| Crystal | Symmetry | Theory | Remark | Energy of formation [eV/atom] |
|---|---|---|---|---|
| VRh8 | I4/mmm | DFT (LDA) | doubtful: it includes the strain energy of another functional's geometry | -0.16 |
| C20H10I8O4 | P-1 | r2SCAN+D3(BJ) | doubtful: it includes the strain energy of another functional's geometry | -0.11 |
| ordered CaAl1.5Ga2.5 | Pm | DFT-PBEsol | - | -0.34 |
| TaVPt8 | Cmmm | rMS-RPBEl | doubtful: it includes the strain energy of another functional's geometry | -0.37 |
| AsSb | Fm-3m | RPA@r2SCAN | - | 0.10 |
| YInCO | P6_3mc | AM05 | - | -1.12 |
| AgNi2VS4 | P-42m | DFT-HSE06 | doubtful: it includes the strain energy of another functional's geometry | -0.72 |
| CoPt7Si2 | I4/mmm | SOGGA | doubtful: it includes the strain energy of another functional's geometry | -0.45 |
| C6H6FNO | P2_1 | DFT (LDA) | doubtful: it includes the strain energy of another functional's geometry | -0.37 |
| Sr2Pb2SiGe | Imma | DFT-r2SCAN | doubtful: it includes the strain energy of another functional's geometry | -0.19 |
| In2Ga4AlAs7 | R3m | DFT-r2SCAN | - | -0.44 |
| MgCo2BiO6 | R3 | DFT (LDA) | doubtful: it includes the strain energy of another functional's geometry | -1.70 |
| double perovskite NaBa2O6I | - | DFT-PBEsol | - | -1.98 |
| Pd3Ta2S8 | P-3m1 | rVV10 | - | -0.70 |
| CoAu2SnIn | P3m1 | OFR2 | doubtful: it includes the strain energy of another functional's geometry | -0.01 |
| VW2AlC2 | P6_3/mmc | DFT-PBEsol | - | -0.23 |